Task: estimate the r2SCAN result for LaAg₂SnSi (#107).
Answer: main component V_zz of the EFG tensor at La 3.85 ×10²¹ V/m², electric field gradient asymmetry η at the lanthanum nucleus 0.00, modulus of the lanthanum nuclear quadrupole coupling e²Qq/h 19.2 MHz, highest pure quadrupole resonance frequency of lanthanum 4.11 MHz, main component V_zz of the EFG tensor at Ag 3.53 ×10²¹ V/m² and electric field gradient asymmetry η at the silver nucleus 0.88

Task: estimate the r2SCAN result for Mg₅AgIn₂ (#44).
Answer: resistivity–mean free path product along the worst axis 17.0 ×10⁻¹⁶ Ω m²

Q: What does r2SCAN+rVV10 give for La2ZnS4 (Pnma)?
A: The formation enthalpy is -2.00 eV atom⁻¹.

Q: What does r2SCAN+rVV10 give for C14H8Cl4K2O5 (C2/c)?
A: The elastic modulus c46 is 2.0 GPa.

Task: estimate the HSE06 result for K₂F₁₃ (#2).
Answer: largest magnitude of the magnetisation integrated over one F-centred atomic sphere 0.49 μ_B

Task: estimate the r2SCAN result for LaCe₅N₆ (#12).
Answer: saturation magnetic polarisation J_s 0.19 T and degree of spin polarisation at the Fermi energy 70 %

Task: estimate the r2SCAN+rVV10 result for LiH2I (Cmcm).
Answer: NN H–H separation 0.75 angstrom and closest Li–I contact distance 2.78 angstrom

Q: What does r2SCAN give for W₅Mo₇ (#10)?
A: The elastic modulus c11 is 461 GPa, the elastic modulus c12 is 207 GPa, the elastic modulus c13 is 208 GPa, the elastic modulus c22 is 476 GPa, the elastic modulus c23 is 195 GPa and the elastic modulus c33 is 475 GPa.

Q: What does r2SCAN give for the 99Ru Mössbauer spectrum of Ru2HfIn (P4/mmm)?
A: The isomer shift (IS) at the Ru site relative to Ru metal is -0.46 mm/s, the eQV_zz(Ru) is -0.38 mm/s, the main component V_zz of the EFG tensor at Ru is -4.91 ×10²¹ V/m² and the electric field gradient asymmetry η at the ruthenium nucleus is 0.23.

Task: estimate the r2SCAN result for YNi2Zn9 (I41/amd).
Answer: average QTAIM charge of Y 1.70 e, average QTAIM charge of Ni -0.47 e and average QTAIM charge of Zn -0.08 e

Task: estimate the r2SCAN+rVV10 result for chromium selenide bromide (#156).
Answer: n(Cr 3d) per atom summed over filled states 4.7, DOS-weighted average of E − E_VBM over occupied Cr 3d states -1.93 eV, n(Se 4p) per atom summed over filled states 4.5, DOS-weighted average of E − E_VBM over occupied Se 4p states -2.19 eV, n(Br 4p) per atom summed over filled states 5.4 and DOS-weighted average of E − E_VBM over occupied Br 4p states -3.61 eV

Task: estimate the r2SCAN+U result for Sr₃Fe₂O₅Cl₂ (#139).
Answer: average QTAIM charge of Sr 1.61 e, average QTAIM charge of Fe 1.83 e, average QTAIM charge of O -1.37 e and average QTAIM charge of Cl -0.82 e

Task: estimate the r2SCAN result for Mg₂WMoN₄ (#187).
Answer: ratio of bulk to shear moduli (K/G) 1.30, longitudinal wave velocity 8.16 km s⁻¹, transverse wave speed c_T 5.02 km s⁻¹, average sound velocity 5.54 km s⁻¹, Debye temperature 775 K and minimum lattice thermal conductivity 2.2 W/(m K)

Task: estimate the r2SCAN+rVV10 result for Sr2NI (R-3m).
Answer: n(N 2p) per atom summed over filled states 4.8, DOS-weighted average of E − E_VBM over occupied N 2p states -0.34 eV, n(I 5p) per atom summed over filled states 5.7 and DOS-weighted average of E − E_VBM over occupied I 5p states -3.35 eV

Task: estimate the r2SCAN result for Ir₂HfAl (#139).
Answer: closest Ir–Al contact distance 2.74 angstrom and closest Ir–Hf contact distance 2.74 angstrom

Task: estimate the r2SCAN+U+rVV10 result for CsNiI3 (P63/mmc).
Answer: magnetic moment 0.00 μB/atom

Task: estimate the r2SCAN + spin-orbit coupling result for LaAs₅ (#11).
Answer: VB spin splitting 0.00 meV, valence-band spin-splitting strength α_v 0.00 eV Å, spin splitting Δ_CB 0.00 meV and conduction band spin splitting parameter α_c 0.00 eV Å

Task: estimate the r2SCAN result for RbTl₃(SeO₄)₂ (#164).
Answer: hull distance 10 meV/atom, E_coh 3.54 eV atom⁻¹, crystallographic density D_x 6.08 g/cm³ and formation energy with SOC -1.018 eV atom⁻¹

Task: estimate the r2SCAN result for TlAsS₂O₈ (#148).
Answer: calculated band gap 4.39 eV

Q: What does r2SCAN give for Nb₇Mn₆ (#166) (remark: metallic, and in good metals electrons carry most of the heat)?
A: The ratio of bulk to shear moduli (K/G) is 1.84, the longitudinal wave velocity is 5.37 km s⁻¹, the transverse wave speed c_T is 3.02 km s⁻¹, the average sound velocity is 3.36 km s⁻¹, the Debye temperature is 399 K and the minimum lattice thermal conductivity is 1.0 W/(m K).

Task: estimate the r2SCAN result for Cu₃Se₂Cl₂ (#10).
Answer: average volume per atom 20.0 Å3/atom

Q: What does r2SCAN shifted to the HSE06 gap give for Cs₂RbCaF₅ (#71)?
A: The real part of the refractive index for E ∥ a at 589 nm is 1.49, the b-axis refractive index at 589 nm is 1.48 and the index of refraction along c at a wavelength of 589 nm is 1.48.

Q: What does r2SCAN give for Ba₂Mo₂N₅ (#12)?
A: The B_0 is 95 GPa.

Task: estimate the r2SCAN result for Cr₃PdB₃ (#63).
Answer: average QTAIM atomic volume of Cr 9.6 Å^3, average QTAIM atomic volume of Pd 15.2 Å^3 and average QTAIM atomic volume of B 8.7 Å^3

Q: What does r2SCAN give for Ni₂ZnGa₄ (#166)?
A: The Drude plasma frequency is 6.50 eV, the Fermi velocity v_F (rms) is 7.75 ×10⁵ m/s, the resistivity–mean free path product (ρλ) is 9.80 ×10⁻¹⁶ Ω m², the lowest plasma frequency ω_p is 4.27 eV, the maximum Drude plasma frequency is 7.36 eV and the resistivity scaling figure of merit ρλ for the best axis is 7.88 ×10⁻¹⁶ Ω m².

Q: What does r2SCAN give for LaIr2Zn2 (P4/mmm)?
A: The elastic shear modulus is 31.9 GPa, the Young's modulus is 88.4 GPa, the Poisson ratio is 0.39, the crystallographic density D_x is 11.5 g/cm³, the bulk modulus is 125 GPa and the A^U is 1.4.

Task: estimate the r2SCAN+rVV10 result for Ra₂Cu₂PuS₅ (#12).
Answer: electron m* at 2° relative to the c axis 3.6 m0, m_e*[010] 5.7 m0 and electron mass in a direction 2° away from the perpendicular to the b–c plane 19 m0

Task: estimate the r2SCAN+U+rVV10 result for KAgMnCl₄ (#11).
Answer: calculated direct band gap 3.54 eV

Q: What does r2SCAN+U+rVV10 give for K₃NaCr₂Cl₉ (#164)?
A: The m* of holes parallel to the (001) plane is 1.8 m0 and the effective mass of holes in the c direction is 2.1 m0.

Q: What does r2SCAN give for SrGe₂F₁₁ (#46)?
A: The m_e* along c is 2.8 m0.

Q: What does r2SCAN give for double half-Heusler Ti₂Ni₂InSb?
A: The density of states effective mass for electrons is 1.9 m0, the N_c at 300 K is 6.6e+19 cm⁻³, the energy separation between the two lowest conduction bands is 0.00 eV, the effective mass (holes) is 1.5 m0, the m_dh* is 5.5 m0 and the valence band effective density of states N_v at 300 K is 3.2e+20 cm⁻³.

Task: estimate the r2SCAN result for ScZrPdAu (#25).
Answer: Fermi-level DOS including spin-orbit effects 0.70 per eV per atom